{"formula": "Ca2HfO4", "sg": "I4/mmm", "xc": "GW (G0W0 from r2SCAN)", "calculated band gap [eV]": 5.42}
{"formula": "nickel selenide Ni2Se", "sg": "Cmcm", "xc": "rVV10", "calculated band gap [eV]": 0.00}
{"formula": "inverse Heusler Mn2CoGe", "case": "-1.5% biaxial strain in the (001) plane", "xc": "PBEsol+DMFT", "calculated band gap [eV]": 0.00}
{"formula": "Ga2STe2", "sg": "Imm2", "case": "-0.75% biaxial strain in the (100) plane", "xc": "GGA-PBEsol", "calculated band gap [eV]": 1.18}